{"compound": "Ga2ZnBa", "space_group": "No. 63", "method": "DFT (r2SCAN)", "bulk modulus B [GPa]": 44}